| Compound | System | Method | Remark | Result |
|---|---|---|---|---|
| indium zinc oxide (amorphous, 5 In per 1 Zn) | O atom (bonded to 3 In and 1 Zn; 2.88 Å from the defect) at interstitial H (charge +1; as a hydroxyl; nearest metals Zn at 2.2 Å, In at 2.5 Å, In at 2.5 Å, Zn at 2.7 Å and In at 2.8 Å) | HSE06 on r2SCAN geometries | such values missed their lab check; a learned potential made the glass | quadrupole coupling C_Q of ¹⁷O 5.24 MHz |
| amorphous Ga-Zn oxide (Ga:Zn = 1:1) | O atom (bonded to 3 Ga; 3.12 Å from the defect) at an O vacancy (charge 0; the missing O was bonded to 2 Ga and 1 Zn; nearest metals Zn at 1.6 Å, Ga at 1.6 Å, Ga at 2.7 Å, Zn at 3.7 Å and Ga at 3.7 Å) | r2SCAN | such values missed their lab check; a learned potential made the glass; the sign means little, as η is near 1 | quadrupole coupling C_Q of ¹⁷O -6.38 MHz; field-gradient asymmetry η 0.97 |
| amorphous InGaZnO4 of low density (5.24 g/cm³) | O atom (bonded to 1 In and 2 Ga at 1.83 to 2.17 Å), defect-free, quenched sample 3 | r2SCAN with semicore states | such values missed their lab check; a learned potential made the glass; the sign means little, as η is near 1 | quadrupole coupling C_Q of ¹⁷O 4.99 MHz |
| non-crystalline In–Ga–Zn oxide with [In]:[Ga]:[Zn] = 2:3:1 | O atom (bonded to 2 In, 1 Ga and 1 Zn; 2.88 Å from the defect) at interstitial H (charge -1; as a hydroxyl; nearest metals Ga at 2.4 Å, In at 2.6 Å, Ga at 2.6 Å, In at 3.0 Å and Zn at 3.1 Å) | HSE06 on r2SCAN geometries | such values missed their lab check; a learned potential made the glass; metals trap two of the electrons, and in HSE06 such forms are almost never as stable as charge +1 | quadrupole coupling C_Q of ¹⁷O 2.26 MHz |